- rhombohedral BiAuS₂ (R-3m): N12 calculated smallest direct gap 1.613 eV
- tetragonal PbFr₂Cl₄ (I4/mmm): rMS-RPBEl volume 44 Å3/atom
- monoclinic Al₃PAsSb (Cm): PET-OMat-S (machine-learned potential) frequency of the lowest Γ-point optical mode (negative values denote imaginary frequencies) 77.35 cm⁻¹, directionally averaged lattice thermal conductivity κL at room temperature 27.64 W/(m·K), Tr(κL)/3 at room temperature with zero isotopic mass variance 27.96 W/(m·K)
- trigonal ordered Hg₀.₂₅Mg₀.₇₅S₀.₂₅Te₀.₇₅ (P3m1): MACE-MPA-0 (machine-learned potential) formation energy per atom -0.8 eV per atom
- orthorhombic ZrMnCu₂S₄ (Fmm2): DFT-PBEsol electron band mass 0.89 m_0
- cubic GaLi₃ (Fm-3m): HSE12s frequency of the lowest Γ-point optical mode (negative values denote imaginary frequencies) 204.2 cm⁻¹
- cubic Pd₇Mn (Fm-3m), on the lattice of MnFe7: WC magnetic moment per atom 0.6 μ_B/atom
- tungstenite (tungsten disulfide) (P6₃/mmc), +2% uniaxial strain along [11-20]: GAM calculated energy band gap 1.1 eV; vs experiment: unstrained WS2 (2H, P63/mmc): band gap 1.35 eV (bulk)
- monoclinic Be₃CdS₂Te₂ (Pm): B1WC calculated energy band gap 2.3 eV
- orthorhombic Pd₂Ta (Immm), +1.2% biaxial strain in the (001) plane: DFT-r2SCAN mean magnitude of the group velocity on the Fermi surface 5.284 10⁵ m/s, elastic strain energy 5.006 meV/atom, average in-plane stress (σxx + σyy)/2 (tensile > 0) 4.315 GPa
- rhombohedral molybdenum triboride (R-3m), +1.6% biaxial strain in the (0001) plane: CHGNet 0.3.0 (machine-learned potential) volume 9 Å3/atom
- monoclinic ordered Cd₀.₂₅Zn₀.₇₅Se₀.₅Te₀.₅ (Cm), +3.6% biaxial strain in the (001) plane: GLLB-SC calculated energy band gap 0.9 eV